wurtzite-structure AlN containing 16.7 at.% beryllium and 16.7 at.% tin relative to total cations, fully relaxed, one Al₃₂Be₈Sn₈N₄₈ SQS, uniform switching through the layered hexagonal (P6_3/mmc) structure; LDA (remark: not checked against measurements); polarization reversal barrier: 270.5 meV per formula unit; E_reversed − E_initial (dopants fixed in place): -2.8 meV per formula unit; P_sp (half the switching charge along c): 135.4 μC cm⁻²
wurtzite AlN with P on 2.08% of the anion sites, stress-free, Al48PN47 cell, uniform polarization reversal through the layered hexagonal structure; LDA (remark: not checked against measurements); polarization reversal barrier: 211.3 meV per formula unit; E_reversed − E_initial (dopants fixed in place): 0.0 meV per formula unit; P_sp (half the switching charge along c): 134.5 μC cm⁻²
polar orthorhombic (Pca21) Hf₀.₅Zr₀.₅O₂, (101)-oriented film at 0% epitaxial strain, biaxial, one Hf₁₆Zr₁₆O₆₄ special quasirandom structure, uniform switching through the t-phase; PBEsol (remark: not checked against measurements); polarization reversal barrier: 60.4 meV per formula unit; P_sp (half the switching charge along c): 54.5 μC cm⁻²
polar orthorhombic Hf₀.₅Zr₀.₅O₂ (space group Pca2_1) with 3.12% of the cations replaced by La and 3.12% by P, unstressed, one Hf₁₅Zr₁₅LaPO₆₄ SQS, uniform polarization inversion, SA-type oxygen displacement across the cation planes, Pbcm structure on the path; r2SCAN (remark: not checked against measurements); polarization reversal barrier: 166.6 meV per formula unit; E_reversed − E_initial (dopants fixed in place): 11.8 meV per formula unit; P_sp (half the switching charge along c): 74.6 μC cm⁻²
polar orthorhombic (Pca21) HfO₂ with Be on 3.12% of the cation sites and compensating vacancies on 1.56% of the O sites, (111) film, -2% biaxial strain, Hf₃₁BeO₆₃ SQS cell, homogeneous polarization switching via Pbcm with O crossing the cation planes; LDA (remark: not checked against measurements); polarization reversal barrier: 136.8 meV per formula unit; E_reversed − E_initial (dopants fixed in place): 8.5 meV per formula unit; P_sp (half the switching charge along c): 67.7 μC cm⁻²